Formula	Space group	Method	Remark	Spin polarization ratio near the Fermi energy [%]
Heusler FeCo2Ge	Fm-3m	GAM	doubtful	-46.77
RhCo2Ni3Al6	P4mm	DFT (PBEsol)	doubtful	2.43